Compound, Case, Functional, ¹⁷O HFC principal value Aii (lowest in magnitude) [MHz], Intermediate-magnitude principal value of the ¹⁷O hyperfine tensor [MHz], ¹⁷O A-tensor eigenvalue of largest magnitude [MHz], Core contribution to the ¹⁷O Fermi contact term [MHz]
β-Ga₂O₃, "point defect Cu_Ga, charge -1, spin 1/2, on the Ga site with 6 O at a mean 2.00 Å, about C1 symmetry, nucleus: O with 3 Ga at 1.83 to 2.01 Å and 1 Cu at 2.25 Å, 2.25 Å from the atom with the most spin", HSE06, -2.34, -2.41, -10.7, 1.69